Simulation summary

Crystal	Space group	System	Theory	Formation enthalpy [eV]
Fe11Co5	P4/mmm	neutral Co vacancy (site 2 of 3), 32-atom cell, Fe-rich	PBEsol	1.98